Q: What does rev-vdW-DF2 give for SiBr2CH3(ads) on TiSi2(021) (C49 structure, Si termination, a < c < b)?
A: The shortest bond from adsorbate Si to surface Si is 2.35 Å, the C-H bond length within the adsorbate is 1.10 Å, the C-Si bond length within the adsorbate is 1.87 Å and the longest Si-Br bond length within the adsorbate is 2.27 Å.